Simulation summary

We ran r²SCAN on LiHgAs (#186) and found that its average volume per atom is 20.7 A^3/atom. When Fe2PdO4 (#141) is calculated with r2SCAN+U, the ρ_calc is 5.82 g/cm³, the energy above the lowest-energy combination of other phases is 273 meV atom⁻¹ and the density of states at the Fermi level is 0.45 per eV per atom.